Simulation summary

Crystal & Case & Theory & Remark & Mean length of its O-Si bonds to the surface (before the kick) [Å] & Bader charge of the kicked O (before the kick) [e] & Mean Bader charge of the Si bonded to it (before the kick) [e] \\
\hline
rearranged form of amorphous SiO2 with F & recoil ejection of O from the surface, primary knock-on atom O, 0.80 Å deeper than the outermost atom, 2 O–Si bonds to the slab, directed along the normal toward vacuum, 1.45 nm² cell, 0 K & r²SCAN & a learned potential made the glass & 1.61 & -1.61 & 3.25 \\